Simulation summary

Ca₂HfZr₃Ir₄ (C222, No. 21) by AM05 (remark: doubtful: it includes the strain energy of another functional's geometry) → CaHf₂Ir₂–CaZr₂Ir₂ mixing energy (I4/mmm endmembers as reference) 0.752 meV atom⁻¹